Within r2SCAN meta-GGA, B2 AlPt (110) [Pm-3m] (6.5 Å thick) is found to have an average nearest-neighbor distance of 2.601 angstrom, a film thickness measured between the outermost atomic centers of 4.435 angstrom and a min. internuclear distance of 2.543 angstrom.